At the r²SCAN level, BaMg$_2$Ga (No. 63) shows a V$_{zz}$(Ba) of 11.6 ×10²¹ V/m², a Ba quadrupolar asymmetry parameter η$_Q$ of 0.58, a Ba NQCC (absolute value) of 66.1 MHz, a highest ν$_{NQR}$(Ba) of 34.9 MHz, a V$_{zz}$(Mg) of 1.05 ×10²¹ V/m² and a Mg quadrupolar asymmetry parameter η$_Q$ of 0.04.

According to r2SCAN+rVV10, Rb$_3$SnBiSb$_2$ (No. 8) has an atomic volume of 41.2 Å^3/atom.

According to r²SCAN, NbCuGe (I4/mmm) (remark: metallic, and in good metals electrons carry most of the heat) has a Wiedemann–Franz estimate of κ$_e$ at T = 300 K of 30 W/(m K), a bulk modulus divided by modulus of rigidity of 2.07, a longitudinal sound velocity of 5.83 km s⁻¹, a transverse sound velocity of 3.16 km s⁻¹, a mean sound speed of 3.53 km s⁻¹, a θ$_D$ of 428 K and a minimum lattice thermal conductivity of 1.1 W/(m K).

At the r²SCAN level, BaCa2La (R3m) shows an unscreened Drude plasma energy of 1.26 eV, a smallest eigenvalue of the unscreened plasma frequency tensor of 0.68 eV, an energy of the lowest plasmon mode of 8.50 eV, a negative of the ratio of the real to the imaginary part of the permittivity at 633 nm of 0.45, a total solar absorptance of an opaque surface of 42 % and a visible transmittance T$_{vis}$ at a film thickness of 10 nm of 36 %.